formula & symmetry & functional & result \\
\hline
Rb2AuCl & R-3m & DFT (PBEsol) & c13 11.41 GPa; c33 20.50 GPa; c44 10.92 GPa; isotropic Poisson ratio (VRH) 0.296; longitudinal acoustic velocity (polycrystalline average) 2.241 km/s; transverse wave speed cT in a polycrystalline solid 1.206 km/s \\
TiZn2Si & P4/mmm & SOGGA & c13 81.45 GPa; c33 226.2 GPa; c44 93.94 GPa; isotropic Poisson ratio (VRH) 0.237; longitudinal acoustic velocity (polycrystalline average) 6.324 km/s; transverse wave speed cT in a polycrystalline solid 3.713 km/s \\
In3Al2P5 & I-4m2 & DFT (PBEsol) & c13 58.33 GPa; c33 104.3 GPa; c44 47.96 GPa; isotropic Poisson ratio (VRH) 0.288; HV (empirical estimate) 5.542 GPa; longitudinal acoustic velocity (polycrystalline average) 5.594 km/s \\
BaSr2Ga3Sn3H3 & R3 & DFT (PBEsol) & c13 21.05 GPa; c33 51.90 GPa; c44 33.32 GPa; isotropic Poisson ratio (VRH) 0.195; longitudinal acoustic velocity (polycrystalline average) 3.967 km/s; transverse wave speed cT in a polycrystalline solid 2.441 km/s \\